Calculated properties

| formula | system | method | remark | result |
|---|---|---|---|---|
| T-phase (P4mm) PbTiO3 (001) layer between two grounded Au (001) contacts | 16 cation planes thick, ending in TiO2 below and PbO above, fcc Au strained to fit the film, abrupt single-domain model, polarized toward the top interface, reached by spontaneous reversal from the opposite polarity, at the interface that the polarization points away from | r2SCAN+rVV10 | not checked against measurements; the electrode is strained by up to 5.7%; the film reconstructed here | areal density of contacts between oxygen in the film and gold in the electrode 13.3 per nm²; minimum distance between O in the film and Au in the electrode 2.26 Å; average length of interfacial contacts between O atoms of the film and Au atoms of the electrode 2.26 Å; areal density of contacts between titanium in the film and gold in the electrode 26.6 per nm²; minimum distance between Ti in the film and Au in the electrode 3.20 Å; average length of interfacial contacts between Ti atoms of the film and Au atoms of the electrode 3.21 Å |
| T-phase (P4mm) PbZr0.5Ti0.5O3 (001) layer between two grounded Au (001) contacts | 16 cation planes thick, ending in (Zr,Ti)O2 below and PbO above, ordered alloy, fcc Au strained to fit the film, abrupt single-domain model, polarized toward the top interface, at the interface that the polarization points away from | r2SCAN+rVV10 | not checked against measurements | areal density of contacts between oxygen in the film and gold in the electrode 12.6 per nm²; minimum distance between O in the film and Au in the electrode 2.23 Å; average length of interfacial contacts between O atoms of the film and Au atoms of the electrode 2.24 Å; areal density of contacts between zirconium in the film and gold in the electrode 12.6 per nm²; minimum distance between Zr in the film and Au in the electrode 3.16 Å; average length of interfacial contacts between Zr atoms of the film and Au atoms of the electrode 3.19 Å |